Calculated properties

a free-standing (001) film of 6 cation layers cut from polar orthorhombic (Pca21) ZrO2, polar axis c, with 1 × (Cl⁻ added on the positive face and H⁺ added on the negative face) per 27 Å² cell
functional: LDA on r²SCAN+rVV10 geometries
remark: not checked against measurements; sensitive to the arrangement of H
E_vac(P+ face) − E_vac(P− face): 0.27 eV

reaction SiCl3(OSiH3)(g) → SiCl3(g) + SiH3O(g)
functional: r²SCAN-D4//ωB97X-D3(BJ)
remark: not checked against measurements
bond dissociation energy at 0 K: 5.43 eV

NbAs [No. 109], self-supporting film (orientation (001), thickness 0.59 nm), asymmetric slab of 4 atomic layers, ordered Cl adlayer (8.3 atoms/nm²) on the Nb-terminated top surface, 300 K, transport along the higher-conductivity in-plane <100> direction
functional: RPBE on rescaled r²SCAN geometries
remark: not checked against measurements
width-normalised ballistic conductance for a chemical potential shift of -0.2 eV: 5.91 G₀/nm
width-normalised ballistic conductance for a chemical potential shift of -0.1 eV: 5.94 G₀/nm
width-normalised ballistic conductance for a chemical potential shift of +0.1 eV: 5.14 G₀/nm
width-normalised ballistic conductance for a chemical potential shift of +0.2 eV: 3.51 G₀/nm

monoclinic HfO2 [P21/c], Sn on Hf's site next to interstitial H, charge 0, spin 1/2, about C1 symmetry, nucleus: O with 3 Hf at 2.11 to 2.25 Å and 1 Sn at 2.18 Å, 2.18 Å from the atom with the most spin
functional: r²SCAN on HSE06 geometries
remark: this charge is never the stable one; in a test radical the isotropic part was over 25% off the all-electron value
¹⁷O hyperfine coupling (Axx + Ayy + Azz)/3: -49.5 MHz
¹⁷O anisotropic HFCC A_aniso (A∥ = A_iso + 2A_aniso): -5.78 MHz

H-covered GaP(001)-2×2, reaction GaCH3(g) → GaCH3* (adsorption of a growth species), one H on each dimer, 1.18 nm² cell
functional: r²SCAN+rVV10
remark: not checked against measurements
adsorption energy (negative if bound): -0.91 eV

gas-phase reaction Mg(acnac)2 → Mg(acnac) + acnac, acnac: 4-methylamino-3-penten-2-onato
functional: CCSD(T)//PBE0-D3(BJ)
remark: not checked against measurements
bond dissociation enthalpy at 298 K: 494.7 kJ mol⁻¹

Al5W [No. 182], tungsten interstitial (W_{i})
functional: PBEsol
remark: not checked against measurements; its lowest form is W on Al's site plus Al interstitial; may depend on the cell's size
defect formation energy (effective), E_f^eff, for the on-stoichiometry crystal at 300 °C: 5.80 eV
binding energy of the complex (W on Al's site and Al interstitial, positive if bound): 0.23 eV

Fe(100) with a single Fe adatom
functional: RPBE
remark: the same calculation in r2SCAN+rVV10 missed its lab check on barriers; the search for paths was incomplete; a saddle lies slightly off the traced path
exchange diffusion barrier with a surface atom: 1.250 eV

the reaction CH3CHCHC* → CH3CCHC* + H* on Ru(10-11)
functional: harmonic transition-state theory on rev-vdW-DF2
remark: this method missed its lab check on barriers
log₁₀ of the forward rate constant kf (s⁻¹) at 200 °C: 11.1
log₁₀ of the forward rate constant kf (s⁻¹) at 300 °C: 11.4
log₁₀ of the forward rate constant kf (s⁻¹) at 400 °C: 11.7
log10(k_rev/s⁻¹) at 300 °C, per site at unit coverages: 7.2

amorphous In-Ga-Zn oxide (In:Ga:Zn = 5:1:6), O atom (bonded to 2 In and 1 Zn; to 2 In and 2 Zn without the defect; 1.61 Å from the defect) at interstitial H (charge +1; as a hydroxyl; nearest metals Zn at 2.4 Å, Zn at 2.4 Å, In at 2.5 Å, Zn at 2.8 Å and In at 2.9 Å)
functional: r²SCAN
remark: not checked against measurements; a learned potential made the glass; without the cell's charged background, about 0.2 eV higher per unit of positive charge; with the core hole its sign may differ
O 1s binding energy shift in the initial-state approximation, relative to the O mean in the pristine film: 0.04 eV
initial-state oxygen 1s core-electron binding energy minus that of the same atom without the defect: -0.01 eV

reaction Ni(tmeda)Cl* → Ni(tmeda)* + Cl* on Si-terminated NiSi2(111), tmeda: tetramethylethylenediamine
functional: RPBE//rev-vdW-DF2
remark: the barrier may be far too high, as the path may not begin at the reactant's lowest pose; the top lies below the separated reactants or products
transition-state energy relative to the adsorbed reactant: -0.12 eV

amorphous In-Zn-O with In:Zn = 1:2, O atom (bonded to 2 In and 1 Zn at 1.92 to 2.08 Å), pristine structure from quench run 2
functional: LAK on r²SCAN geometries
remark: such values missed their lab check; a learned potential made the glass
¹⁷O quadrupolar coupling constant C_Q: 3.49 MHz

gaseous ScH, name: scandium monohydride
functional: ωB97X-D3(BJ)
remark: a ground state's spin is unsure
energy of zero-point vibrations: 0.094 eV
vibrational constant ωe: 1522 1/cm

amorphous TiO2 with 4.1 OH per nm², MoO2Cl2 adsorbed on a full inhibitor layer of bis(dimethylamino)dimethylsilane (bound by SiMe2(NMe2)2 + H* → SiC4H12N* + C2H7N; 2.0 per nm²), less one molecule per cell,, 1.46 nm² cell
functional: rev-vdW-DF2//r²SCAN+rVV10
remark: not checked against measurements; one patch of a glass that a learned potential made
adsorption energy for molecular (undissociated) adsorption, negative if favorable: -0.83 eV

amorphous In-Ga-Zn-O (In:Ga:Zn = 1:2:1), O atom (neighbours Ga at 1.89 Å (which has 4 O), Ga at 1.92 Å (3 O), Ga at 1.98 Å (5 O); 2.08 Å from the defect) at an O vacancy holding one H (charge -1; as H on metal; the missing O was bonded to 3 Ga; nearest metals Ga at 1.4 Å, Zn at 2.0 Å, Ga at 2.3 Å, Zn at 3.0 Å and Ga at 3.2 Å)
functional: LAK on r²SCAN geometries
remark: such values missed their lab check; a learned potential made the glass; metals trap two of the electrons, and in HSE06 such forms are almost never as stable as charge +1
¹⁷O quadrupolar coupling constant C_Q: 5.08 MHz
asymmetry parameter η of the electric field gradient tensor: 0.55

an O vacancy near the interface of Hf0.5Zr0.5O2/SiO2 on Si(001), 3.7 Å into the amorphous Hf0.5Zr0.5O2 from interface 3, the second interface of SiO2 with Hf0.5Zr0.5O2, at a site bonded to 2 Hf + 1 Zr, Fermi level at the VBM of Si, against O2 molecules
functional: HSE06
remark: one site in one model; not converged with the cell's size; not checked against measurements
formation energy for a defect charge of +1: 5.68 eV